[MACE-MPA-0 (machine-learned potential)] monoclinic Ni2Co2Mn (C2/m): shear modulus (Hill average) = 93.54 GPa, Young's modulus (Hill average) = 237.0 GPa, highest zone-centre vibration of the computed cell = 229.5 cm⁻¹, Poisson's ratio (Hill average) = 0.267, longitudinal speed of sound in a polycrystal = 5.878 km/s, transverse speed of sound in a polycrystal = 3.315 km/s
[LDA+U] tetragonal CuK4CsO2Se (P4/mmm): electron effective mass = 0.52 electron masses
[GFN1-xTB (tight binding)] trigonal Si5Sn (P3m1) (remark: without LO-TO splitting): highest zone-center phonon = 467 cm⁻¹
[SCAN+rVV10] orthorhombic Al2GaN3 (Imm2): volume = 10.7 Å³ per atom
[rMGGAC] MgCd3S2Te2 (Fmm2): electron effective mass = 0.22 electron masses
[vdW-DF3-opt1] BaMgAs2 (P-6m2): volume = 27.7 Å³ per atom
[r2SCAN meta-GGA] tetragonal Hg2GeSiAs4 (I-4), uniaxially strained by +2% along [001], zero transverse strain: lowest optical phonon at the zone centre (negative if imaginary) = 27.64 cm⁻¹
[optPBE-vdW] triclinic Hg5CdS2Se4 (P1), +1% (001) biaxial strain: volume = 30.0 Å³ per atom
[r2SCAN meta-GGA] ZrSiC2 (P63mc), -2.25% biaxial strain in the (0001) plane: volume = 12.9 Å³ per atom
[HSE06 hybrid DFT] CsKH2S2 (Pm), -1% biaxial strain in the (100) plane: computed smallest direct gap = 4.077 eV
[DFT (PBEsol)] tetragonal Pt3Re (I4/mmm): elastic constant C13 = 250.3 GPa, elastic constant C33 = 480.6 GPa, elastic constant C44 = 196.1 GPa, Drude plasma energy (mean over directions) = 5.917 eV, Drude plasma energy (in the basal plane) = 6.637 eV, Drude plasma energy (along c) = 4.114 eV
[DFT (PBEsol)] CsSbTe2 (R-3m): shear modulus (Hill average) = 15.58 GPa, Young's modulus (Hill average) = 39.46 GPa, elastic constant C11 = 48.09 GPa, elastic constant C12 = 12.27 GPa, elastic constant C13 = 20.43 GPa
[optB88-vdW] SrPbP (P4/nmm), at 4.5 GPa (remark: without LO-TO splitting): highest zone-center phonon = 329 cm⁻¹
[DFT (PBEsol)] La2CoSn (R3m), -0.8% biaxial strain in the (11-20) plane: volume = 23.7 Å³ per atom
[LC-ωPBE] monoclinic Pb2Na2S3 (C2/m) (remark: without LO-TO splitting): highest zone-center phonon = 283 cm⁻¹
[DFT (PBEsol)] CsRbHOCl (P1): lowest optical phonon at the zone centre (negative if imaginary) = 32.59 cm⁻¹, mean electronic relative permittivity = 2.536, long-wavelength refractive index (mean over directions) = 1.593